| compound | symmetry | method | remark | formation energy [eV/atom] | expt. |
|---|---|---|---|---|---|
| Mo3B | Cmcm | DFT-PBEsol | doubtful: it includes the strain energy of another functional's geometry | -0.20 | - |
| SnZnSSe | P3m1 | DFT (r2SCAN) | doubtful: it includes the strain energy of another functional's geometry | -0.51 | - |
| LiZn4PBi2 | P4/mmm | PBEsol+D3 | doubtful: it includes the strain energy of another functional's geometry | 0.12 | - |
| GaAg | Pm-3m | DFT-PBEsol | - | 0.04 | - |
| CrTaTe4 | P2/m | DFT (LDA) | doubtful: it includes the strain energy of another functional's geometry | -0.17 | - |
| ScIn3C3 | P-6m2 | DFT (r2SCAN) | - | 0.85 | - |
| Cs2Cd2Cl3Br3 | Pmm2 | optB88-vdW | doubtful: it includes the strain energy of another functional's geometry | -1.68 | - |
| W4Nb | I4/mmm | PET-OMat-S (machine-learned potential) | - | -0.04 | - |
| Cu6S4SeTe | P3m1 | DFT-PBEsol | - | -0.15 | - |
| SiC | Cm | DFT (r2SCAN) | - | -0.06 | SiC (cubic, beta, F-43m): formation enthalpy -0.338 eV/atom (298.15 K) |
| Pb2SeSO6 | Pm | DFT-PBE | doubtful: it includes the strain energy of another functional's geometry | -1.12 | - |
| ordered Sc0.625Al0.375N | P3m1 | DFT (LDA) | doubtful: it includes the strain energy of another functional's geometry | -1.87 | - |
| hexagonal Ni2In | - | SevenNet-l3i5 (machine-learned potential) | - | -0.05 | - |
| MgSe2O5 | C2/c | PBE+D3(BJ) | doubtful: it includes the strain energy of another functional's geometry | -1.21 | - |
| Zr5C2N3 | R-3m | MS2 | doubtful: it includes the strain energy of another functional's geometry | -1.54 | - |
| MnZnTe2 | P-4m2 | DFT-PBEsol | not the ground state | -0.12 | - |
| SnGe2O6 | C222 | DFT (r2SCAN) | - | -1.61 | - |
| Pb3HfZr2S9 | P3m1 | DFT-PBEsol | - | -1.04 | - |
| MgAl2ZrO6 | P4/mmm | SevenNet-0 (machine-learned potential) | - | -2.66 | - |
| TiHf3Se4Te4 | P3m1 | DFT (LDA) | doubtful: it includes the strain energy of another functional's geometry | -1.06 | - |
| ZrTi4V2N7 | R3m | rVV10 | doubtful: it includes the strain energy of another functional's geometry | -1.52 | - |
| Li4TiFe3O8 | C2/m | PBE+U | - | -2.26 | - |
| KBiZr2O6 | C2/m | MACE-MPA-0 (machine-learned potential) | - | -2.62 | - |
| Fe7PtPd6 | P4/mmm | MS2 | doubtful: it includes the strain energy of another functional's geometry | -0.12 | - |